Simulation summary

With r²SCAN, we obtain for lanthanum arsenate in I41/amd a hole effective mass in the ab plane of 2.0 mₑ and a hole effective mass along the c axis of 5.0 mₑ.

With r2SCAN+rVV10, we obtain for Rb2Sc2UTe6 in C2/m a hole eff. mass (a direction) of 0.38 mₑ, a hole effective mass along the b axis of 0.84 mₑ and a m_h* (⊥ ab plane) of 19 mₑ.

With r²SCAN, we obtain for Rb2(PF6)F2 in C2/m a hole effective mass along the c axis of 39 mₑ.

Calculations on alpha-MgCl2 in R-3m with r2SCAN+rVV10 yield a hole effective mass in the ab plane of 5.6 mₑ and a hole effective mass along the c axis of 0.67 mₑ.

With r2SCAN+U+rVV10, we obtain for CsPbCrCl6 in P312 a hole effective mass in the ab plane of 46 mₑ.

Calculations on CsCoInF6 in Imma with r2SCAN+U yield a hole eff. mass (a direction) of 3.2 mₑ and a hole effective mass along the c axis of 39 mₑ.

With r2SCAN+rVV10, we obtain for Cu2HgI3Cl in Cm a hole effective mass along the b axis of 0.79 mₑ, a hole effective mass at 25 degrees from the direction perpendicular to the ab plane of 1.4 mₑ and a hole mass 11° off [10−1] of 2.6 mₑ.

With r2SCAN+U, we obtain for K2MnU3O12 in R-3m a hole effective mass in the ab plane of 7.5 mₑ and a hole effective mass along the c axis of 1.6 mₑ.